compound & space group & system & functional & remark & result \\
\hline
wurtzite BeO & P63mc & F on O's site next to interstitial H, charge -2, Cs symmetry, local vibrational mode: the 3rd highest of 3 & DFT-r2SCAN & - & share of the mode's kinetic energy (on the defect's H) 0.96; angle of the motion from the c axis (for the defect's H) 11 degrees \\
gallium nitride (GaN) & - & Mg–Li complex (Mg(Ga)–Li(Ga)), charge -1, C1 but nearly Cs symmetry, local vibrational mode: the 3rd highest of 5, mostly of atoms other than the defect's Li, in a phonon gap & DFT-r2SCAN & - & share of the mode's kinetic energy (on an N 2.17 Å from the defect's Li) 0.50; share of the mode's kinetic energy (on a nearby Mg) 0.24; share of the mode's kinetic energy (on the defect's Li) 0.06; share of the mode's kinetic energy (on an N 1.95 Å from the defect's Li) 0.03 \\
rhombohedral lanthanum aluminate & - & H–Hf complex (Hᵢ–Hf(Al)), charge +1, C1 symmetry, local vibrational mode: the 3rd highest of 4 & DFT-r2SCAN & may depend on the cell's size and k-points & share of the mode's kinetic energy (on the defect's H) 0.32; share of the mode's kinetic energy (on a nearby O, the highest in share of 5 such) 0.18; share of the mode's kinetic energy (on a nearby O, the 2nd highest in share of 5 such) 0.12; share of the mode's kinetic energy (on a nearby O, the 3rd highest in share of 5 such) 0.08; share of the mode's kinetic energy (on a nearby O, the 4th highest in share of 5 such) 0.08; share of the mode's kinetic energy (on a nearby O, the 5th highest in share of 5 such) 0.07 \\
α-quartz germanium dioxide & P3₁21, No. 152 & P–N complex (P(Ge)–N(O)), charge 0, C1 symmetry, local vibrational mode: the 7th highest of 7, in a phonon gap & DFT-r2SCAN & - & share of the mode's kinetic energy (on a Ge 1.75 Å from the defect's N) 0.02 \\
2H-MoS2 & P63/mmc & C on S's site next to C on S's site, 2H polytype, at the measured lattice, charge -1, D3h symmetry, local vibrational mode: the 4th highest of 5, shared by the defect's C and C & DFT-r2SCAN & may lie within the host's longitudinal optical band & share of the mode's kinetic energy (on the other of the defect's two C) 0.29; share of the mode's kinetic energy (on one of the defect's two C) 0.29; share of the mode's kinetic energy (on a Mo 2.03 Å from the defect's C, the highest in share of 3 such) 0.06; share of the mode's kinetic energy (on a Mo 2.03 Å from the defect's C, the 2nd highest in share of 3 such) 0.06; share of the mode's kinetic energy (on a Mo 2.03 Å from the defect's C, the 3rd highest in share of 3 such) 0.06; angle of the motion from the c axis (for the other of the defect's two C) 1 degrees \\
alpha-quartz silica & P3₂21, No. 154 & S–Mg complex (S(O)–Mg(Si)), charge +2, C1 symmetry, local vibrational mode: the only one, mainly a stretch of O-S, in a phonon gap & DFT-r2SCAN & may lie within the host's longitudinal optical band & share of the mode's kinetic energy (on an O 1.59 Å from the defect's S) 0.54; share of the mode's kinetic energy (on the defect's S) 0.17; share of the mode's kinetic energy (on an O 1.62 Å from the defect's S) 0.14 \\
sinoite (disilicon dinitride oxide) & - & P substituting for Si (P(Si)), charge -1, C1 symmetry, local vibrational mode: the only one, mostly of atoms other than the defect's P, in a phonon gap & DFT-r2SCAN & - & share of the mode's kinetic energy (on an N 1.77 Å from the defect's P) 0.30; share of the mode's kinetic energy (on an N 1.78 Å from the defect's P) 0.15; share of the mode's kinetic energy (on a nearby Si) 0.10; share of the mode's kinetic energy (on the defect's P) 0.08; share of the mode's kinetic energy (on an O 1.60 Å from the defect's P) 0.08 \\
hexagonal lanthanum oxide & - & vacancy–Si complex (V(La)–Si(La)), charge -2, C1 but nearly Cs symmetry, local vibrational mode: the highest of 5, mainly a stretch of O-Si & DFT-r2SCAN & - & share of the mode's kinetic energy (on the defect's Si) 0.47; share of the mode's kinetic energy (on an O 1.64 Å from the defect's Si) 0.37; share of the mode's kinetic energy (on an O 1.65 Å from the defect's Si) 0.11; angle of the motion from the c axis (for the defect's Si) 53 degrees \\
indium phosphide (InP) & - & P–Be complex (P(In)–Be(In)), charge +1, Cs symmetry, local vibrational mode: the 6th highest of 14 found about its light atoms, mostly of atoms other than the defect's Be and P, in a phonon gap & DFT-r2SCAN & further local modes may be missing; the cell may be too small & share of the mode's kinetic energy (on a P 2.29 Å from the defect's P) 0.61; share of the mode's kinetic energy (on a P 2.28 Å from the defect's P) 0.16; share of the mode's kinetic energy (on a P 2.29 Å from the defect's Be) 0.03 \\
3C-silicon carbide & - & C–B complex (C(Si)–B(Si)), 3C polytype, charge 0, Cs symmetry, local vibrational mode: the highest of 6, mostly of atoms other than the defect's C and B, in a phonon gap & DFT-r2SCAN & - & share of the mode's kinetic energy (on a nearby C, the higher in share of 2 such) 0.11; share of the mode's kinetic energy (on a C 1.68 Å from the defect's C, the higher in share of 2 such) 0.09; share of the mode's kinetic energy (on a nearby C, the lower in share of 2 such) 0.08; share of the mode's kinetic energy (on a C 1.58 Å from the defect's C) 0.07; share of the mode's kinetic energy (on a C 1.68 Å from the defect's C, the lower in share of 2 such) 0.06; share of the mode's kinetic energy (on a C 1.65 Å from the defect's B, the highest in share of 3 such) 0.06 \\
cubic diamond (carbon) & - & C–Sn complex (Cᵢ–Sn(C)), charge +1, Cs symmetry, local vibrational mode: the 2nd highest of 4 found about its light atoms & DFT-r2SCAN & the defect has a further local mode, which wasn't calculated & share of the mode's kinetic energy (on the defect's C) 0.50; share of the mode's kinetic energy (on a C 1.37 Å from the defect's C) 0.19; share of the mode's kinetic energy (on a C 1.31 Å from the defect's C) 0.18; share of the mode's kinetic energy (on a C 1.34 Å from the defect's C) 0.11; angle of the motion from a ⟨111⟩ direction (for the defect's C) 11 degrees \\
aluminum arsenide (AlAs) & - & H–C complex (Hᵢ–C(As)), charge 0, C3v symmetry, local vibrational mode: the 9th highest of 9, 2-fold degenerate, in a phonon gap & DFT-r2SCAN & - & share of the mode's kinetic energy (on a nearby As, the 3rd highest in share of 6 such) 0.04; share of the mode's kinetic energy (on a nearby As, the 4th highest in share of 6 such) 0.03; share of the mode's kinetic energy (on a nearby As, the 5th highest in share of 6 such) 0.03; share of the mode's kinetic energy (on a nearby As, the 6th highest in share of 6 such) 0.03; share of the mode's kinetic energy (on the defect's H) 0.02 \\
cubic Y2O3 & Ia-3 & Si on Y's site next to Si on Y's site, charge +2, C1 symmetry, local vibrational mode: the 3rd highest of 8 & DFT-r2SCAN & - & share of the mode's kinetic energy (on an O 1.68 Å from the defect's Si) 0.49; share of the mode's kinetic energy (on the other of the defect's two Si) 0.25; share of the mode's kinetic energy (on an O 1.69 Å from the defect's Si) 0.12; share of the mode's kinetic energy (on one of the defect's two Si) 0.06; angle of the motion from a ⟨111⟩ direction (for the other of the defect's two Si) 15 degrees \\
gallium arsenide (GaAs) & - & Si–N complex (Si(Ga)–N(As)), charge -1, Cs symmetry, local vibrational mode: the highest of 5, shared by the defect's Si and N & DFT-r2SCAN & - & share of the mode's kinetic energy (on the defect's N) 0.75; share of the mode's kinetic energy (on the defect's Si) 0.24; angle of the motion from a ⟨100⟩ direction (for the defect's N) 6 degrees \\
2H-tungsten diselenide & - & vacancy–N complex (V(Se)–N(Se)), 2H polytype, at the measured lattice, charge -1, C1 symmetry, local vibrational mode: the 2nd highest of 4 & DFT-r2SCAN & the ground state's spin is unsure & share of the mode's kinetic energy (on the defect's N) 0.95; share of the mode's kinetic energy (on a W 1.99 Å from the defect's N) 0.03; angle of the motion from the c axis (for the defect's N) 26 degrees \\
monoclinic ZrO2 & P21/c & La on Zr's site next to Si on Zr's site, charge -1, C1 symmetry, local vibrational mode: the 2nd highest of 3, mainly a stretch of O-Si & DFT-r2SCAN & - & share of the mode's kinetic energy (on an O 1.65 Å from the defect's Si) 0.46; share of the mode's kinetic energy (on the defect's Si) 0.30; share of the mode's kinetic energy (on an O 1.67 Å from the defect's Si) 0.13; share of the mode's kinetic energy (on an O 1.68 Å from the defect's Si) 0.03 \\
ordered Hf₀.₅Zr₀.₅O₂ & Pc, No. 7 & C–C complex (C(O)–C(O)), polar orthorhombic phase, Hf and Zr in alternate (001) planes, charge +4, at a 4-fold site of O, C1 symmetry, local vibrational mode: the 2nd highest of 4 & DFT-r2SCAN & the structure may be metastable in r2SCAN & share of the mode's kinetic energy (on the other of the defect's two C) 0.72; share of the mode's kinetic energy (on an O 1.36 Å from the defect's C) 0.12; share of the mode's kinetic energy (on an O 1.37 Å from the defect's C) 0.10; share of the mode's kinetic energy (on one of the defect's two C) 0.03 \\
CuAu-type In₀.₅Ga₀.₅As & - & vacancy–Si complex (V(In)–Si(In)), In and Ga in alternate (001) planes (the real alloy is mostly random), charge -2, Cs symmetry, local vibrational mode: the 3rd highest of 3 & DFT-r2SCAN & - & share of the mode's kinetic energy (on the defect's Si) 0.81; share of the mode's kinetic energy (on an As 2.44 Å from the defect's Si, the higher in share of 2 such) 0.07; share of the mode's kinetic energy (on an As 2.44 Å from the defect's Si, the lower in share of 2 such) 0.07; angle of the motion from the c axis (for the defect's Si) 90 degrees \\
zinc selenide (ZnSe) & - & H–vacancy complex (Hᵢ–V(Zn)), charge -1, C3v symmetry, local vibrational mode: the 2nd highest of 2, a bend or wag of H across its bond to Se, 2-fold degenerate & DFT-r2SCAN & - & share of the mode's kinetic energy (on the defect's H) 0.96; share of the mode's kinetic energy (on a Se 1.48 Å from the defect's H) 0.02 \\
HfSiO4 & I41/amd & B on Si's site next to Ti on Hf's site, charge -1, C2v symmetry, local vibrational mode: the highest of 4, in a phonon gap & DFT-r2SCAN & - & share of the mode's kinetic energy (on the defect's B) 0.56; share of the mode's kinetic energy (on an O 1.48 Å from the defect's B, the higher in share of 2 such) 0.06; share of the mode's kinetic energy (on an O 1.48 Å from the defect's B, the lower in share of 2 such) 0.06; angle of the motion from the c axis (for the defect's B) 90 degrees \\
zinc oxide (ZnO) & - & Na–Al complex (Na(Zn)–Al(Zn)), charge 0, C1 symmetry, local vibrational mode: the 6th highest of 7, in a phonon gap & DFT-r2SCAN & - & share of the mode's kinetic energy (on the defect's Al) 0.28; share of the mode's kinetic energy (on an O 1.79 Å from the defect's Al, the higher in share of 2 such) 0.15; share of the mode's kinetic energy (on an O 1.79 Å from the defect's Al, the lower in share of 2 such) 0.12; share of the mode's kinetic energy (on a nearby Zn) 0.07; share of the mode's kinetic energy (on a nearby Na) 0.06; share of the mode's kinetic energy (on an O 1.80 Å from the defect's Al) 0.05 \\
magnesium oxide (MgO) & - & C substituting for O (C(O)), charge +4, C3v symmetry, local vibrational mode: the 2nd highest of 2, 2-fold degenerate & DFT-r2SCAN & - & share of the mode's kinetic energy (on a Mg 2.14 Å from the defect's C, the 3rd highest in share of 3 such) 0.03 \\
bixbyite indium oxide & Ia-3, No. 206 & Zn–Si complex (Zn(In)–Si(In)), charge 0, C1 symmetry, local vibrational mode: the 3rd highest of 4 found about its light atoms & DFT-r2SCAN & the structure may be metastable in r2SCAN & share of the mode's kinetic energy (on an O 1.69 Å from the defect's Si, the higher in share of 2 such) 0.45; share of the mode's kinetic energy (on the defect's Si) 0.31; share of the mode's kinetic energy (on an O 1.69 Å from the defect's Si, the lower in share of 2 such) 0.10; share of the mode's kinetic energy (on an O 1.66 Å from the defect's Si) 0.05; angle of the motion from a ⟨110⟩ direction (for the defect's Si) 14 degrees \\
corundum (alumina) & - & C–C complex (C(O)–C(Al)), charge 0, C1 symmetry, local vibrational mode: the 3rd highest of 3 & DFT-r2SCAN & - & share of the mode's kinetic energy (on one of the defect's two C) 0.30; share of the mode's kinetic energy (on an O 1.38 Å from the defect's C) 0.29; share of the mode's kinetic energy (on an O 1.37 Å from the defect's C) 0.24; share of the mode's kinetic energy (on the other of the defect's two C) 0.11; angle of the motion from the c axis (for one of the defect's two C) 86 degrees \\